DFT results

(100) lanthanum yttrium sulfide surface in #11, 15.6 Å film
functional: HISS
ionisation energy: 6.44 eV

(010) KTlO surface in #12, 3.6 Å film
functional: HSE06
ionisation energy: 4.63 eV

(001) copper diphosphide surface in #14, 13.7 Å film
functional: PBEsol+D3(BJ)
ionisation energy: 5.28 eV

(112̄0) BeZn₃S₂Se₂ surface in #160, 7.6 Å film
functional: PBEsol
ionisation energy: 5.98 eV

Ga₄TeSeS₂ in #6, two-dimensional (2D) nanosheet, 3 layers
functional: r2SCAN+D3(BJ)
remark: doubtful
ionisation energy: 5.10 eV

(001) CaMgF₄ surface in #15, 7.8 Å film
functional: r2SCAN
ionisation energy: 7.86 eV

In₃Ga₃SSe₅, two-dimensional (2D) nanosheet
functional: r2SCAN+rVV10
remark: doubtful
ionisation energy: 6.08 eV

Ac₂SiBr₂ in #164, two-dimensional (2D) nanosheet, 1 layer
functional: rev-vdW-DF2
ionisation energy: 4.79 eV

(100) BaCrS₂ surface in #129, 4.5 Å film
functional: HSE06
ionisation energy: 3.77 eV

PbS in P21/m, (010) surface, 4.0 Å film
functional: r2SCAN
remark: doubtful
ionisation energy: 4.89 eV
experiment: PbS (Fm-3m): ionisation energy 5 eV (photoemission threshold)

(112̄0) Zn₂In₂O₅ surface in #160, 5.2 Å film
functional: HSEsol+SOC
ionisation energy: 6.37 eV

InSbSSe2, sheet
functional: SCAN+rVV10
remark: doubtful
ionisation energy: 5.55 eV